Compound  System  Functional  Remark  Seebeck coefficient at 300 K (doping 1e+18 per cm³) [μV/K]  Seebeck coefficient at 300 K (doping 1e+19 per cm³) [μV/K]  Seebeck coefficient at 300 K (doping 1e+20 per cm³) [μV/K]  Seebeck coefficient at 300 K (doping 1e+21 per cm³) [μV/K]
pyrite-type nickel diarsenide  n-type carriers  r²SCAN+SOC  The undoped crystal's own electrons and holes change the coefficient by 10 μV/K or more up to 10²¹ per cm³ at 300 K, up to 10²¹ at 600 K and up to 10²¹ at 900 K, and the second set's often at heavier doping and lower temperature too. Those values, of which some even have their sign reversed, hang on the overlap, and on giving electrons and holes the same relaxation time. r2SCAN can close a real gap. HSE06 gives these bands no gap  28  28  27  8